Calculated properties

Ba₄GeSiS₈(010) (#26), Ba termination above 2 S, from the bulk band edges
functional: DFT-HSE06
ionization potential: 5.16 eV

CdZn₃S₄(110) (#215), S termination above 2 Zn, from the bulk band edges
functional: DFT-r2SCAN
ionization potential: 6.38 eV

MgNH (magnesium imide) (#175), (101̄0) facet, H termination above MgN, from the bulk band edges
functional: DFT-r2SCAN
ionization potential: 4.60 eV

Rb₄Mg₃H₁₀(110) (#64), Rb termination above MgH₂, from the bulk band edges
functional: DFT-r2SCAN
ionization potential: 4.58 eV

tolovkite (IrSbS), (100) facet, SbS termination above Ir, from the bulk band edges
functional: DFT-HSE06
ionization potential: 5.87 eV

Y₆MoO₁₂(213̄4) (#148), Y₆MoO₁₂ termination above Y₆MoO₁₂, from the bulk band edges
functional: DFT-r2SCAN
ionization potential: 5.65 eV

ReOF₄ (rhenium oxytetrafluoride) (#15), (100) facet, a half-occupied layer of F termination above F, 2 F, Re, OF, Re and OF, from the bulk band edges
functional: r2SCAN+rVV10
ionization potential: 7.43 eV

MgMnGa₂O₆(112̄0) (#146), O termination above O and O, from the bulk band edges
functional: DFT-HSE06
ionization potential: 8.25 eV

Ag₃FeF₈(100) (#1), 4 F termination above Ag₂Fe, from the bulk band edges
functional: DFT-HSE06
ionization potential: 9.08 eV

NiInGaF₆(112̄2) (#149), F termination above NiInGaF₄, from the bulk band edges
functional: r2SCAN+U
ionization potential: 6.50 eV

Al(OH)₂Br·2H₂O(010) (#15), 2 H termination above 2 O, from the bulk band edges
functional: DFT-HSE06
ionization potential: 7.46 eV

Bi₃In₅S₁₂(100) (#12), S termination above S and In, from the bulk band edges
functional: DFT-HSE06
ionization potential: 6.82 eV